First-principles data

| Crystal | Symmetry | Case | Theory | Remark | Formation enthalpy [eV] |
|---|---|---|---|---|---|
| TiNb$_{4}$TaC$_{6}$ | P1, #1 | neutral $\mathrm{v_{Nb}}$ (site 4 of 4), vs. pure elements, 36 atoms/cell | r2SCAN+SOC | doubtful: it includes the strain energy of another functional's geometry | 4.88 |
| dhcp Al | P6$_{3}$/mmc, #194 | neutral $\mathrm{v_{Al}}$ (site 1 of 2), vs. pure elements, 36 atoms/cell | r²SCAN | - | 0.79 |
| Ta5B2P | Fmmm | neutral Ta vacancy (4-fold site), 32-atom cell, from the pure elements | TM | doubtful: it includes the strain energy of another functional's geometry | 3.45 |
| Sr6SiSn2 | P31m | neutral Sr vacancy (11-fold site), 27-atom cell, from the pure elements | PET-OMat-S (machine-learned potential) | doubtful: a label or description may not fit the structure that was computed | 1.32 |
| Sr$_{2}$Mg$_{3}$GaSn$_{4}$ | P$\bar{4}$m2, #115 | neutral $\mathrm{B_{i}}$, vs. pure elements, 30 atoms/cell | r2SCAN+SOC | doubtful: it includes the strain energy of another functional's geometry | 2.26 |
| InAlS2 | Pnma | neutral Al-on-In antisite, 32-atom cell, from the pure elements | LDA | doubtful: it includes the strain energy of another functional's geometry | 0.65 |
| ScGa$_{2}$AlN$_{4}$ | P$\bar{4}$m2, #115 | neutral $\mathrm{v_{Sc}}$, vs. pure elements, 32 atoms/cell | PBEsol | - | 8.94 |
| GaB$_{4}$P$_{5}$ | R3m, #160 | neutral $\mathrm{Ga_{i}}$, vs. pure elements, 40 atoms/cell | r2SCAN+SOC | doubtful: it includes the strain energy of another functional's geometry | 4.97 |
| IrNiSi | P4/nmm, #129 | neutral $\mathrm{v_{Ir}}$, vs. pure elements, 24 atoms/cell | LAK | doubtful: it includes the strain energy of another functional's geometry | 0.45 |
| W$_{3}$Mo$_{2}$S$_{5}$Se$_{5}$ | Cm, #8 | neutral $\mathrm{S_{Se}}$ (site 2 of 5), vs. pure elements, 30 atoms/cell | rev-vdW-DF2 | - | -0.64 |
| In4AsSb3 | I-42m | neutral In vacancy, 32-atom cell, from the pure elements | r²SCAN | doubtful | 2.77 |
| Na$_{4}$NiTeO$_{6}$ | P$\bar{1}$, #2 | neutral $\mathrm{v_{Na}}$ (site 1 of 5), vs. pure elements, 48 atoms/cell | HSE06 | doubtful: it includes the strain energy of another functional's geometry | 3.82 |
| Ca$_{3}$Mg$_{2}$Al | P2/m, #10 | neutral $\mathrm{Mg_{Al}}$, vs. pure elements, 48 atoms/cell | r2SCAN+D3(BJ)-ATM | doubtful: it includes the strain energy of another functional's geometry | 0.24 |
| In$_{3}$PAs$_{2}$ | P2$_{1}$, #4 | neutral $\mathrm{v_{As}}$ (site 1 of 2), vs. pure elements, 24 atoms/cell | OFR2 | doubtful: it includes the strain energy of another functional's geometry | 2.65 |
| TiMoS$_{2}$Se$_{2}$ | Pm, #6 | neutral $\mathrm{v_{S}}$ (site 2 of 4), vs. pure elements, 24 atoms/cell | r2SCAN+rVV10 | - | 3.79 |
| Ag$_{2}$Cu$_{3}$Al$_{2}$ | R3m, #160 | neutral $\mathrm{v_{Cu}}$ (next to 6 Al and 6 Cu), vs. pure elements, 28 atoms/cell | r²SCAN | - | 0.88 |
| Sr$_{2}$H$_{3}$B$_{5}$O$_{11}$ | C2, #5 | neutral $\mathrm{v_{H}}$ (2-fold site), vs. pure elements, 42 atoms/cell | r²SCAN | - | 2.90 |
| Ba$_{2}$Sc$_{2}$O$_{5}$ | Ima2, #46 | neutral $\mathrm{v_{O}}$ (6-fold site), vs. pure elements, 36 atoms/cell | MACE-MPA-0+D3(BJ) (machine-learned potential) | - | 5.00 |
| SbSI | C2/m, #12 | neutral $\mathrm{Sb_{i}}$, vs. pure elements, 36 atoms/cell | PET-OMat-S+D3(BJ) (machine-learned potential) | - | 1.83 |
| Ni$_{4}$AuGa$_{3}$ | P4/mmm, #123 | neutral $\mathrm{Ni_{Ga}}$ (site 2 of 3), vs. pure elements, 32 atoms/cell | PBEsol | - | 1.06 |
| Ti$_{2}$RuB$_{2}$ | P4/mbm, #127 | neutral $\mathrm{Ru_{Ti}}$, vs. pure elements, 30 atoms/cell | HSE06 | doubtful: it includes the strain energy of another functional's geometry | 2.63 |
| V$_{3}$Cr$_{2}$Al$_{2}$ | R$\bar{3}$m, #166 | neutral $\mathrm{Va_{Cr}}$, vs. pure elements, 28 atoms/cell | PBEsol | - | 1.87 |
| Y$_{4}$FeGe$_{8}$ | Pmm2, #25 | neutral $\mathrm{v_{Ge}}$ (site 4 of 8), vs. pure elements, 26 atoms/cell | r²SCAN | - | 1.18 |
| Cd$_{3}$Hg$_{3}$SeTe$_{5}$ | P3m1, #156 | neutral $\mathrm{Hg_{i}}$, vs. pure elements, 36 atoms/cell | HSE06 | doubtful: it includes the strain energy of another functional's geometry | 1.05 |